With DFT (r2SCAN), we obtain for orthorhombic YZr2CuGa2 (Cmcm, #63) (spin-unpolarized) a formation energy per atom of -0.51 eV per atom.